First-principles data

Within DFT-PBEsol, orthorhombic Be$_2$GeSiAs$_4$ in #40 is found to have a ΔE relative to the I$\bar{4}$ configuration of 30.98 meV atom⁻¹.

Within PBEsol+D3, orthorhombic ZnGa$_2$Po$_4$ in #40 (remark: doubtful: it includes the strain energy of another functional's geometry) is found to have a ΔE relative to the I$\bar{4}$ configuration of 16.22 meV atom⁻¹.

triclinic Cd$_2$SnGeP$_4$ in #1 was studied in PBEsol+D3(BJ) (remark: doubtful: it includes the strain energy of another functional's geometry), where its ΔE relative to the I$\bar{4}$ configuration equals 47.98 meV atom⁻¹.

Within DFT-HSE06, orthorhombic Ag₂ZnAlTe₄ in Fmm2, no. 42 (remark: doubtful: it includes the strain energy of another functional's geometry) is found to have a ΔE relative to the I$\bar{4}$ configuration of -5.604 meV atom⁻¹.